Within r2SCAN+rVV10, the reaction O-AlMeCl* + H2O2 → O-AlCl(OMe)* + H2O (oxidant's insertion; following O-H* + AlMe2Cl → O-AlMeCl* + CH4; the grafted Al is bonded to one O and one OH of the surface) on OH-terminated α-cristobalite SiO2(101) with 4.9 OH nm⁻² as single silanols (1.63 nm² cell) is found to have a zero-point energy correction to the activation barrier from the adsorbed state of -0.09 eV, a ZPE correction to the TS energy (relative to separated reactants) of -0.01 eV, a vibrational zero-point contribution to the adsorption energy ΔE_ads in the pre-reaction complex of 0.08 eV and a vibrational zero-point energy of the separated products relative to the separated reactants of 0.03 eV.